rev-vdW-DF2+SOC gives rhenium ditelluride (ReTe2) [P-6m2, no. 187] a density of states within about 0.4 eV of the Fermi level of 0.697 states/eV per atom.